DFT results

At the PBEsol level, V on Si's site in 4H-SiC (P63mc) (4H polytype, quasi-cubic (k) Si site, charge -1, 2 unpaired electrons) (remark: from a small supercell, whose images affect the defect strongly; sensitive to a small gap between the defect's levels) shows a longitudinal force constant ΦL(V–C) for the 3 C atoms nearest to V of 10.1 eV/Å² and a k_stretch(V–C) for the 4th nearest C of 7.5 eV/Å².